{"formula": "Na2AsPS4", "sg": "P1, #1", "case": "+2% uniaxial strain along [001], other dimensions held", "xc": "r2SCAN0", "computed E_g [eV]": 3.20}